When CoAgCu2 (C2/m) (+1% biaxial strain in the (001) plane) is calculated with EAM (force field), the strain energy is 0.500 meV per atom and the ⟨σ∥⟩ (tension positive) is 0.576 GPa.

When Hf₂CN (R3̄m) (under uniaxial strain of +1.5% in the [0001] direction) is calculated with SevenNet-l3i5 (machine-learned potential), the strain energy is 2.750 meV per atom and the σ_uniaxial (tensile > 0) is 4.856 GPa.

When TiTa (Cmmm) (under uniaxial strain of +1.2% in the [100] direction) is calculated with EAM (force field), the strain energy is 0.558 meV per atom and the σ_uniaxial (tensile > 0) is 0.830 GPa.

When HfTi2NbN4 (P4mm) (+1.5% biaxial strain in the (100) plane, other dimensions held) is calculated with PET-MAD-S 1.6 (machine-learned potential), the strain energy is 7.540 meV per atom and the ⟨σ∥⟩ (tension positive) is 7.434 GPa.